Computed values

Calculations on a surface Ti atom (bonded to 5 O, and to O of the adsorbate; 0.9 Å below the adsorbate-free surface's top heavy atom; one of 2 alike) beside intact adsorbed Mo(CO)6 on clean anatase TiO2(101) surface (coverage 0.86 per nm²) with r2SCAN ΔSCF on r2SCAN+rVV10 geometries (remark: its lab check passed, but had no case like this; less sure for a transition metal in a compound) yield an initial-state part of the Ti 2p3/2 shift (relative to the substrate's own line) of -0.32 eV.
Calculations on a Ti atom (bonded to 4 F, and to 2 O of the surface) of intact adsorbed TiF4 on hydroxylated (-111) surface of monoclinic HfO2 with 2.3 terminal and 2.3 bridging OH groups per nm² (coverage 0.76 per nm²) with r2SCAN ΔSCF on r2SCAN+rVV10 geometries (remark: not checked against measurements; less sure for a transition metal in a compound) yield an initial-state part of the Ti 2p3/2 shift (relative to Ti bonded to 4 F in gaseous TiF4) of -0.48 eV.